formula	symmetry	system	theory	remark	result
Ru4IrNi	P3m1, trigonal	-	PET-OMat-S (machine-learned potential)	-	formation enthalpy 0.04 eV per atom
VPtSe3Te	Cm, monoclinic	(100) plane strained biaxially by +1%	rev-vdW-DF2	doubtful: the average over energy may be far from the value at the Fermi level itself, and can even change the other way	density of states N(E) averaged over approximately E_F ± 0.2 eV 0.477 states/eV per atom; electron spin polarization in an energy window around E_F 50.70 %
La5P4Sb	Immm, orthorhombic	-	PET-OMat-S (machine-learned potential)	-	arithmetic mean of the Voigt and Reuss shear moduli 36.49 GPa; E_VRH 92.21 GPa; ν (Hill average) 0.264; longitudinal sound velocity v_l (polycrystalline) 4.604 km/s; shear sound speed (polycrystalline) 2.609 km/s; Debye temperature (elastic) 280.7 K
Lu3PBi2	P-3m1, trigonal	-	r²SCAN	-	volume 26.6 Å3/atom